Within HSE06, the (110) surface of MnCo3Al4 (P4/mmm) (4.0 Å film) is found to have a D(E) averaged from about 0.2 eV below to about 0.2 eV above E_F of 0.180 states/eV per atom and a largest atomic spin magnetic moment of 3.994 μ_B.
Within HSE06, a (100) surface slab of PdAu2Sn6 (about 10 Å thick (on the ordered crystal's own axes), with In for the outermost Sn) is found to have a D(E) averaged from about 0.2 eV below to about 0.2 eV above E_F of 0.280 states/eV per atom.
Ti2Rh6B (111) (Fm-3m, cubic) (9.0 Å film) was studied in HSE06, where its D(E) averaged from about 0.2 eV below to about 0.2 eV above E_F equals 0.714 states/eV per atom.
MoNi2Si2 (100) (P4/mbm, tetragonal) (10.1 Å film) was studied in r2SCAN, where its D(E) averaged from about 0.2 eV below to about 0.2 eV above E_F equals 0.569 states/eV per atom.